BaCuZn$_{2}$ (space group #166); SOGGA; density of states N(E) averaged over approximately E$_{F}$ ± 0.2 eV: 0.657 states/eV per atom; average band velocity magnitude at E$_{F}$: 5.066 10⁵ m/s